DFT results

At the r2SCAN on r2SCAN+rVV10 geometries level, one HF molecule in phosphorus-doped oxide (PSG) with 1 P per 8 Si (Si32P4O74 cell) (one amorphous cell, at its Si6P2O8 ring bottleneck, nearest atom 2.18 Å from the center in the gas-free matrix, minimum penetrant–matrix distance H–O 1.66 Å) (remark: not checked against measurements; the glass is a bond-switching model) shows an ETS − E_gas for permeation (TS: highest point of the easiest path through the glass, gas: free-gas reference state) of 0.24 eV and an activation energy for diffusion, from the most stable site to the top of the easiest path through the glass of 0.82 eV. According to PBE0-D3(BJ) on r2SCAN+rVV10 geometries, one He atom in B/P co-doped amorphous silica (3 B and 2 P per 14 Si, Si28B6P4O75 supercell) (at one cell's bottleneck, in a ring of 5 Si, 1 B, 1 P and 7 O atoms, centred 2.23 Å from the nearest atom of the undisturbed glass, closest contact He to B 2.41 Å) (remark: not checked against measurements; the glass is a bond-switching model) has an ETS − E_gas for permeation (TS: highest point of the easiest path through the glass, gas: free-gas reference state) of 0.16 eV and an activation energy for diffusion, from the most stable site to the top of the easiest path through the glass of 0.21 eV.